Computed values

Q: What does HSE06 ΔSCF on r2SCAN+rVV10 geometries give for a C atom (bonded to H and 2 C, and to Hf of the surface) of intact adsorbed hexafluoroacetylacetone (enol) on hydroxylated monoclinic HfO2(-111), with 2.3 terminal OH, 2.3 bridging OH and 2.3 H2O per nm² (coverage 0.76 per nm²) (remark: not checked against measurements; at best metastable, as a reacted form is lower; a bond of the surface opens)?
A: The chemical shift ΔE<sub>b</sub> of the C 1s binding energy relative to the C site bonded to H and 2 C in gas-phase hfacH is -2.72 eV.